compound, system, functional, remark, result
bare RuAl (110) substrate, "Si atom (in ClSi; bonded to Cl, and to 2 Ru of the surface) of reacted SiH2Cl2 (split into ClSi (on Ru), 2 × H (on Ru) and Cl (on Al and Ru)), adsorbed at a surface density of 1.00 × 10¹⁴ per cm²", r2SCAN+rVV10, other products may be lower, "d(Si–Cl) 2.04 Å; adsorbate–substrate bond distance d(Si–Ru) 2.25 Å; height along the surface normal, measured from the adsorbate-free slab's topmost heavy atom 1.8 Å"
"bare CoSi2(111), ending in a Si-Co-Si trilayer", "Si atom (in Cl2Si; bonded to 2 Cl, and to Co and Si of the surface) of reacted SiHCl3 (split into Cl2Si (on Co and Si), H (on Si) and Cl (on Co and Si)), coverage 0.91 per nm²", r2SCAN+rVV10, other products may be lower, "d(Si–Cl) 2.06 Å; adsorbate–substrate bond distance d(Si–Co) 2.17 Å; bond length from adsorbate Si to surface Si 2.46 Å; height along the surface normal, measured from the adsorbate-free slab's topmost heavy atom 1.7 Å"
gaseous silicon tetrachloride (SiCl4), "Si atom (bonded to 4 Cl), isolated molecule", r2SCAN+rVV10, -, d(Si–Cl) 2.02 Å
clean Cu(111) surface, "Si atom (bonded to 2 Cl, and to 3 Cu of the surface) of intact adsorbed SiCl2, adsorbed at a surface density of 1.14 × 10¹⁴ per cm²", r2SCAN+rVV10, "at best metastable, as a reacted form is lower", "d(Si–Cl) 2.08 Å; min. Si-Cu bond length (to surface) 2.27 Å; maximum bond length r_max(Si–Cu_surf) 2.78 Å; height along the surface normal, measured from the adsorbate-free slab's topmost heavy atom 1.8 Å"
(2×1)-reconstructed Si(100) surface with each dimer atom capped by one Cl, "surface Si atom (bonded to Cl and 2 Si, and to C of the adsorbate; 1.7 Å below the adsorbate-free surface's top heavy atom) beside reacted acetone (inserted into a surface Si-Si bond), adsorbed at a surface density of 0.85 × 10¹⁴ per cm²", r2SCAN+rVV10, other products may be lower, d(Si–Cl) 2.06 Å; shortest Si-Si bond distance 2.33 Å; longest Si–Si bond 2.41 Å; bond length between surface Si and adsorbate C 1.90 Å
bare Ir(111), "Si atom (in ClSi; bonded to Cl, and to 3 Ir of the surface) of reacted SiCl2 (split into ClSi (on Ir) and Cl (on Ir)), coverage 0.98 per nm²", r2SCAN+rVV10, other products may be lower, "d(Si–Cl) 2.02 Å; min. Si-Ir bond length (to surface) 2.31 Å; maximum bond length r_max(Si–Ir_surf) 2.32 Å; height along the surface normal, measured from the adsorbate-free slab's topmost heavy atom 1.7 Å"
bare Ru(0001), "Si atom (in ClSi; bonded to Cl, and to 3 Ru of the surface) of reacted SiH3Cl (split into ClSi (on Ru) and 3 × H (on Ru)), coverage 0.99 per nm²", r2SCAN+rVV10, other products may be lower, "d(Si–Cl) 2.04 Å; min. Si-Ru bond length (to surface) 2.33 Å; maximum bond length r_max(Si–Ru_surf) 2.34 Å; height along the surface normal, measured from the adsorbate-free slab's topmost heavy atom 1.7 Å"
β-Si₃N₄(0001) termination carrying 6.0 NH₂ + 6.0 NH per nm², "Si atom (in Cl3Si; bonded to 3 Cl, and to N of the surface) of the adsorbed product of the step N-H* + SiCl4 → N-SiCl3* + HCl, adsorbed at a surface density of 0.67 × 10¹⁴ per cm²", r2SCAN+rVV10, the product may have lower forms, "d(Si–Cl) 2.05 Å; adsorbate–substrate bond distance d(Si–N) 1.66 Å; height along the surface normal, measured from the adsorbate-free slab's topmost heavy atom 1.6 Å"